an adatom of P on free-standing monolayer 2H-MoS2 | HSE06 (remark: the same atoms are lower as another defect; such sites, shapes and spins missed their lab check) | perpendicular height of the P atom above the sheet's outermost atomic plane for q = 0: 2.01 angstrom | P Bader charge, charge state 0: 0.35 e | M$_{tot}$ (spin only, q = -1): 0.0 μB | shortest P–S bond length, charge state -1: 1.94 angstrom | perpendicular height of the P atom above the sheet's outermost atomic plane for q = -1: 1.98 angstrom | P Bader charge, charge state -1: 0.27 e